Computed values

r2SCAN molecular dynamics predicts that the recoil ejection of Si from the surface of Si(111), with one CH3 on each top Si atom (kick along the outward normal to the Si atom, which has 4 Si-Si bonds to the surface and lies 3.09 Å below the highest atom, 1.15 nm² cell at 0 K, one trajectory after a recoil of 16.5 eV) has a force on Si at 5.14 fs (positive back toward the surface) of 4.06 eV/Å, a force on Si at 10.62 fs (positive back toward the surface) of 4.37 eV/Å, a force on Si at 15.57 fs (positive back toward the surface) of 5.09 eV/Å, a force on Si at 22.27 fs (positive back toward the surface) of 6.20 eV/Å, a force on Si at 30.32 fs (positive back toward the surface) of 3.83 eV/Å and a force on Si at 37.8 fs (positive back toward the surface) of 3.53 eV/Å.